DFT results

Mn2LaBa3O8 (Amm2) by r²SCAN (remark: the magnetic order is undecided) => magnetic moment 0.50 μ_B/atom
CuGeSiP3 (Cm) by GGA-PBEsol => magnetic moment 0.00 μ_B/atom
Sr23YbZr4O32 (Cmmm) by r²SCAN => magnetic moment 0.00 μ_B/atom
ZrGeO4 (I41/a) by HSE => magnetic moment 0.00 μ_B/atom
LiV6Se8 (P1) by r²SCAN+rVV10 (remark: the magnetic order is undecided) => magnetic moment 0.21 μ_B/atom
CoGdSi2 (Cmcm) by r²SCAN => magnetic moment 0.00 μ_B/atom
Zn2HgMg2Se5 (C2) by r²SCAN+rVV10 => magnetic moment 0.00 μ_B/atom
Ca26NiO27 (Fm-3m) by r²SCAN (remark: the magnetic order is undecided) => magnetic moment 0.04 μ_B/atom